Computed values

According to PBE, Nb₂Ti₂ZrN₅ (space group R3m) has a V/N of 10.6 A^3/atom.
At the PBE level, MoTiGe₂Si₂ (space group C2) shows an enthalpy of formation of -0.34 eV/atom.